{"compound": "ScMg3Pd12", "space_group": "P4/mmm", "method": "r2SCAN meta-GGA", "Vzz at the Sc nucleus [×10²¹ V/m²]": -0.25, "η of the EFG at Sc": 0.00, "Sc NQCC (absolute value) [MHz]": 1.34, "highest NQR transition frequency for Sc [MHz]": 0.288}